* monoclinic HfO2, W–Si complex (W_{Hf}–Si_{Hf}), net spin moment: 2 μB for charge -2, 1 μB for charge -3, metastable defect configuration for charge -2: HISS (remark: the pair isn't bound at some charges; such barriers missed their lab check, and real ones can be far lower) classical electron capture barrier at charge -2 from the configuration coordinate diagram 0.05 eV, Marcus barrier for electron capture in charge state -2 0.05 eV
* β-Si3N4 (0001) with surface densities of 6.0 nm⁻² for OH and 6.0 nm⁻² for NH, surface O atom (bonded to H and Si, and to Al of the adsorbate; donating an H bond to N; 0.1 Å below the adsorbate-free surface's top heavy atom) beside intact adsorbed AlEt3, 0.67 nm⁻² coverage: r2SCAN+rVV10 (remark: the surface is metastable, as it has a lower form) O-H bond distance 1.01 Å, O-Si bond distance 1.66 Å, oxygen–aluminum bond distance to the adsorbate 1.98 Å, H···N distance of the donated hydrogen bond 1.67 Å
* non-crystalline In–Ga–Zn oxide with [In]:[Ga]:[Zn] = 5:1:6, O atom (bonded to 2 In and 2 Zn; 3.85 Å from the defect) at interstitial H (charge -1; as H on metal; nearest metals Zn at 1.6 Å, In at 2.0 Å, In at 3.3 Å, In at 3.3 Å and Zn at 3.4 Å): DFT (r2SCAN) (remark: not checked against measurements; a learned potential made the glass; usually not the lowest form at this charge; without the cell's charged background, about 0.2 eV higher per unit of positive charge; with the core hole its sign may differ) initial-state O 1s core-level binding energy shift relative to the O average in the defect-free film 0.02 eV, initial-state O 1s core-level binding energy shift relative to the same atom in the defect-free structure -0.04 eV
* reaction HfCl4(g) + 5/2 Si2Cl6(g) + 3/2 H2(g) → HfSi(s) + 4 SiCl4(g) + 3 HCl(g): RPBE//rev-vdW-DF2 (remark: this method missed its lab check, putting depositions too far uphill) electronic energy of reaction 3.01 eV, ΔG at 200 °C with each gas at 1 bar 1.91 eV, ΔG at 300 °C with each gas at 1 bar 1.69 eV, ΔG at 400 °C with each gas at 1 bar 1.48 eV